Calculated properties

[HSE06] ordered Hf0.5Zr0.5O2 [P-1], interstitial Ti (Ti_i), an ordered alloy (remark: a lower state may be missing; this method missed its lab check on levels): zero phonon line (electron capture at charge +4) = 3.09 eV, relaxation energy (electron capture at charge +4) = 1.31 eV, mean phonon energy (electron capture at charge +4) = 70 meV, lower bound on the Huang Rhys factor (electron capture at charge +4) = 18.6, classical barrier to nonradiative capture (electron capture at charge +4) = 0.61 eV, emission peak if radiative (electron capture at charge +4) = 1.78 eV
[transition-state theory on r2SCAN+rVV10] amorphous SiO2 with 4.1×10¹⁴ OH/cm², Mo(CO)6 adsorbed on a full inhibitor layer of 2,2,6,6-tetramethyl-3,5-heptanedione (enol) (bound by Hthd + OH* → C11H19O2* + H2O; 1.4 per nm²), 1.45 nm² cell (remark: not checked against measurements; one patch of a glass that a learned potential made; the reference layer relaxed to a lower form; the slab has a lower form; with estimated vibrations): Arrhenius activation energy of molecular desorption (250 °C) = 0.43 eV, log10 of the prefactor of molecular desorption in s⁻¹ (250 °C) = 16.4, log10 of the rate constant of molecular desorption in s⁻¹ (150 °C) = 11.3, log10 of the rate constant of molecular desorption in s⁻¹ (250 °C) = 12.3, log10 of the rate constant of molecular desorption in s⁻¹ (350 °C) = 12.9